PBEsol, with HSE06's band energies gives KSmTe2 in R-3m (carriers: both) an absolute value of the Seebeck coefficient S at p = 10¹⁸ cm⁻³ (p-type, same model) of 470 μV/K, a hole density-of-states effective mass (HSE06 bands) of 0.97 m_0 and an ambipolar mobility of 45 cm2/V·s.